DFT results

The (0 2 1) face of orthorhombic chromium iron phosphide (CrFe2P3) in Pnma was studied in r2SCAN meta-GGA, where its surface energy equals 1.67 J/m².
The (110) surface of Sc6Ru8Ir8Si7 in Fm-3m was studied in r2SCAN meta-GGA, where its surface energy equals 2.08 J/m².